anatase-type zirconia in I41/amd
functional: LDA
a-axis lattice constant: 3.950 angstrom
unit cell dimension c: 10.54 angstrom
density: 4.975 g/cm3
average distance from each atom to its closest neighbor: 2.041 angstrom
shortest interatomic distance: 2.041 angstrom
experiment: ZrO2 (phase not stated): density = 6.1 g/cm³ (ceramic, hot isostatically pressed)

MnFeCo in P3m1
functional: PBEsol
remark: doubtful
a-axis lattice constant: 2.421 angstrom
unit cell dimension c: 5.954 angstrom
density: 9.325 g/cm3
average distance from each atom to its closest neighbor: 2.405 angstrom
shortest interatomic distance: 2.397 angstrom

IrO2 in P42/mnm, Fe substituting for Ir, 1 in 8
functional: PBEsol
a-axis lattice constant: 4.462 angstrom
unit cell dimension c: 3.128 angstrom
mean distance between the dopant and its 6 nearest neighbours: 1.911 angstrom
change in cell volume per atom: -2.165 %

Heusler VCo2Sn, bismuth on the tin site, substitution level 1/8
functional: PBEsol
a-axis lattice constant: 5.955 angstrom
mean distance between the dopant and its 8 nearest neighbours: 2.617 angstrom
change in cell volume per atom: 0.937 %

VMnP in P4/nmm
functional: PBE
a-axis lattice constant: 3.462 angstrom
unit cell dimension c: 6.063 angstrom
density: 6.255 g/cm3
average distance from each atom to its closest neighbor: 2.363 angstrom
shortest interatomic distance: 2.344 angstrom

3R-tantalum diselenide in R3m
functional: PBE+D3(BJ)
a-axis lattice constant: 3.425 angstrom
unit cell dimension c: 18.80 angstrom
density: 8.843 g/cm3
average distance from each atom to its closest neighbor: 2.595 angstrom
average spacing between adjacent layers: 6.266 angstrom
experiment: a = 3.428 Å (3R), density = 8.6 g/cm³ (3R)

FeNi2ZnAl2 in Pm
functional: PBE
a-axis lattice constant: 6.359 angstrom
b: 2.941 angstrom
unit cell dimension c: 8.098 angstrom
density: 6.736 g/cm3
average distance from each atom to its closest neighbor: 2.474 angstrom
interaxial angle β in the conventional cell: 107.7 °

Ti7CN6 in R-3m, zirconium on the titanium site (site 4 of 4), dopant: Zr, 14.3%
functional: r²SCAN
a-axis lattice constant: 3.038 angstrom
unit cell dimension c: 52.22 angstrom
mean distance between the dopant and its 6 nearest neighbours: 2.249 angstrom
change in cell volume per atom: 3.866 %

ordered GeS0.25Se0.5Te0.25 in Pm
functional: rVV10
a-axis lattice constant: 4.604 angstrom
b: 3.964 angstrom
unit cell dimension c: 11.25 angstrom

ordered InSb0.75As0.25 in P-43m
functional: r²SCAN
a-axis lattice constant: 6.450 angstrom

SrPd2Ge2 in I4/mmm
functional: r²SCAN
a-axis lattice constant: 4.403 angstrom
unit cell dimension c: 10.28 angstrom
experiment: a = 4.42, c = 10.104 Å (ThCr2Si2 type, X-ray powder diffraction)

In6PAs5 in C222
functional: LDA
a-axis lattice constant: 5.981 angstrom
b: 17.94 angstrom
unit cell dimension c: 5.983 angstrom